DFT results

InGaZnO4 (R3m) containing 3.1×10²¹ cm⁻³ of S_O defects (6.25% of O sites), crystal with Ga and Zn in separate layers, periodic array of neutral dopants, site beside 1 Ga and 3 Zn, at the undoped r2SCAN lattice, site symmetry 3m, no spin-orbit coupling | HSE06 on r2SCAN geometries (remark: not checked against measurements; another form is close in energy, and other methods may prefer it) | electron–dopant scattering potential (rms matrix element × cell volume) for states 1.12 Å⁻¹ apart and 2.69 eV from the band edge: 32 eV Å³
InGaZnO4 (R3m) with Sc on 25% of the Ga sites (3.1×10²¹ cm⁻³), crystal with Ga and Zn in separate layers, periodic array of neutral dopants, at the undoped r2SCAN lattice, no spin-orbit coupling | r2SCAN (remark: not checked against measurements) | electron–dopant scattering potential (rms matrix element × cell volume) for states 1.12 Å⁻¹ apart and 2.69 eV from the band edge: 56 eV Å³